Simulation summary

With r²SCAN-D4//ωB97X-D3(BJ), we obtain for the gas-phase dissociative ionization e⁻ + GaMeCl → GaMe + Cl⁺ + 2 e⁻ (remark: not checked against measurements) a thermochemical threshold E_th(0 K) of 16.20 eV.
Calculations on the gas-phase dissociative ionization e⁻ + Mo(EtCp)H2 → MoH2 + EtCp⁺ + 2 e⁻ with B2GP-PLYP-D3(BJ)//ωB97X-D3(BJ) (remark: not checked against measurements; a ground state's spin is unsure) yield a thermochemical threshold E_th(0 K) of 11.47 eV.